| Formula | Space group | System | Theory | Remark | Au self-force constant along the softest principal axis [eV/Å²] | on-site force constant of Au along the intermediate principal axis [eV/Å²] | Maximum principal value of the onsite force-constant tensor Φ$_{ii}$ of the gold atom [eV/Å²] |
|---|---|---|---|---|---|---|---|
| bixbyite In$_2$O$_3$ | - | substitutional Au on the In site (Au$_{\mathrm{In}}$), In(S$_6$) site, q = 0 | DFT-HSE06 | - | 13.4 | 33.6 | 36.5 |
| 3C-SiC | F-43m | Au on C's site, charge +2, 1 unpaired electron | DFT-r2SCAN | rough, as its electronic state depends on the k-points; its structure depends on the supercell's size | 15.9 | 15.9 | 20.6 |